| Crystal | Theory | Remark | Result |
|---|---|---|---|
| cubic Cu(111)/monoclinic Te2O5(100) | r2SCAN+rVV10 with HSE06 band edges | this method failed a lab check: a barrier's change between two metals on one substrate | electron barrier 0.690 eV; hole barrier 2.65 eV |
| trigonal Sc2C(0001)/tetragonal PdSe(001) | r2SCAN+rVV10 with HSE06 band edges | this method failed a lab check: a barrier's change between two metals on one substrate | electron barrier 0.141 eV; hole barrier 0.767 eV |
| MoSi2/ZnSe(110) Schottky contact | r2SCAN with HSE06 band edges | this method failed a lab check: a barrier's change between two contacts on one III–V crystal; this method failed a lab check: a barrier's change between two nitrides or other such compounds on Si or Ge | electron barrier 0.976 eV; hole barrier 1.32 eV |
| cubic InSb(100) on top of cubic MgSe2(100) | r2SCAN+rVV10 | - | work of separation 0.650 J/m²; shortest distance across 2.80 Å; interface dipole -0.353 eV |
| cubic Nb(110)/cubic AlSb(110) | r2SCAN+rVV10 with HSE06 band edges | this method failed a lab check: a barrier's change between two metals on one substrate | electron barrier 0.804 eV; hole barrier 0.750 eV |
| a-La0.9Ca0.1O1.45/4H-SiC | r2SCAN with hybrid band edges | a learned potential made the glass | hole barrier 1.89 eV |
| rutile-type ZnF2(110)–CuPd(110) interface | r2SCAN+rVV10 | - | spacing 1.90 Å |
| In0.125Al0.1875Ga0.6875As–Ge heterointerface, strained to Ge (110) | HSE06 + spin-orbit coupling | - | hole barrier from the first layer into the second -0.611 eV; calculated first layer's gap 1.40 eV; calculated second layer's gap 0.716 eV |
| a-Si0.6La0.4O1.31N0.33/4H-SiC | dielectric-dependent PBE0 | a learned potential made the glass | calculated insulator gap 5.91 eV |
| tetragonal Y2Ge2O7(100) on a cubic BeS(111)A substrate, lattice match 3 | r2SCAN+rVV10 with HSE06 band edges | - | valence offset (film less substrate) -1.57 eV; conduction offset (film less substrate) 0.186 eV |
| P21/m Ir4Si5(100) on P63/mmc Mg(0001) | r2SCAN+rVV10 | - | work of separation 2.22 J/m²; shortest distance across 2.55 Å; contact potential 0.797 eV |
| tetragonal Si3Ge(112) [diamond structure (110)] on top of orthorhombic BaTiO3(010) | r2SCAN+rVV10 | - | work of separation 1.69 J/m²; shortest distance across 1.70 Å; interface dipole 1.59 eV |
| monoclinic As2Te3(201) on an orthorhombic K2PtS2(011) substrate, lattice match 2 | r2SCAN+rVV10 with HSE06 band edges | - | valence offset (film less substrate) -0.170 eV; conduction offset (film less substrate) -1.91 eV |
| GaSe/ZrNBr heterobilayer | r2SCAN+rVV10 with HSE06 band edges | this method failed a lab check: barrier for holes | hole barrier from the lower sheet into the upper -0.674 eV |
| TiO2-terminated cubic perovskite-type SrTiO3(001)–CoAl(110) interface | r2SCAN+rVV10 with HSE06 band edges | - | electron barrier 0.162 eV |
| orthorhombic LaInO3(100) on top of cubic BaSnO3(110) | r2SCAN+rVV10 | - | work of separation 2.89 J/m²; shortest distance across 2.07 Å; interface dipole -0.253 eV |